First-principles data

Formula  Symmetry  System  Functional  Remark  Result
Hf3Rh2Co  P4/mmm  Ir substituting for Rh, 25% Ir  DFT-HSE06  -  mean density of states in a window of roughly ±0.4 eV centred on E_F 0.482 states/eV per atom; electron spin polarization in an energy window around E_F 13.81 %; total spin magnetic moment of the cell 4.038 Bohr magnetons; maximum local spin moment 1.836 Bohr magnetons
Ti4NbNi3Ge4  Pm  neutral missing Ni atom (v_Ni) (3-fold site), 24 atoms/cell  DFT-PBEsol  -  mean density of states in a window of roughly ±0.4 eV centred on E_F 0.727 states/eV per atom
HfRh2Ga  I4/mmm  Pt substituting for Rh, 1 in 16  HSE03  -  mean density of states in a window of roughly ±0.4 eV centred on E_F 0.241 states/eV per atom
Np4SO3  Pm-3m  -  DFT-PBEsol  doubtful  mean density of states in a window of roughly ±0.4 eV centred on E_F 2.064 states/eV per atom; electron spin polarization in an energy window around E_F 74.47 %
Ti4Ir7Ge6  Im-3m  -  DFT-PBEsol  doubtful: the average over energy may be far from the value at the Fermi level itself, and can even change the other way  mean density of states in a window of roughly ±0.4 eV centred on E_F 0.756 states/eV per atom
RhPd4Zn5  P4/mmm  Cd atom occupying a Zn lattice site (Cd_Zn) (site 1 of 3), 1/20 substitution  DFT-PBEsol  -  mean density of states in a window of roughly ±0.4 eV centred on E_F 0.288 states/eV per atom
Ti2AlC MAX phase  P6_3/mmc  -  SOGGA  -  mean density of states in a window of roughly ±0.4 eV centred on E_F 0.396 states/eV per atom
AgCu2Cl4  P-42m  Hg atom occupying a Cu lattice site (Hg_Cu), 1/8 substitution  DFT-PBEsol  -  mean density of states in a window of roughly ±0.4 eV centred on E_F 0.840 states/eV per atom; electron spin polarization in an energy window around E_F -17.41 %; maximum local spin moment 0.198 Bohr magnetons
MgHfNi4  F-43m  -  AM05  -  mean density of states in a window of roughly ±0.4 eV centred on E_F 0.765 states/eV per atom
La5In3  C2/c  -  DFT-HSE06  -  mean density of states in a window of roughly ±0.4 eV centred on E_F 0.787 states/eV per atom
SrZnSi  P6_3/mmc  neutral C interstitial defect (C_i), 24 atoms/cell  DFT-PBEsol  doubtful: the average over energy may be far from the value at the Fermi level itself, and can even change the other way  mean density of states in a window of roughly ±0.4 eV centred on E_F 0.296 states/eV per atom
La3Sb2S  P-3m1  neutral S on the Sb site (S_Sb), 24 atoms/cell  DFT-r2SCAN  -  mean density of states in a window of roughly ±0.4 eV centred on E_F 0.373 states/eV per atom
MgHf4Zr5  P4/mmm  neutral N interstitial defect (N_i), 40 atoms/cell  DFT-PBEsol  -  mean density of states in a window of roughly ±0.4 eV centred on E_F 1.157 states/eV per atom
IrCu7  P4/mmm  neutral Ir vacancy, 32-atom cell  DFT-PBEsol  -  mean density of states in a window of roughly ±0.4 eV centred on E_F 0.524 states/eV per atom
Rh2NiGa3  P4/mmm  Zn substituting for Ga (14-fold site), 1 in 12  DFT-HSE06  -  mean density of states in a window of roughly ±0.4 eV centred on E_F 0.272 states/eV per atom
Sc3Ag4Ge2  P31m  neutral missing Ag atom (v_Ag) (9-fold site), 27 atoms/cell  DFT-PBEsol  -  mean density of states in a window of roughly ±0.4 eV centred on E_F 0.529 states/eV per atom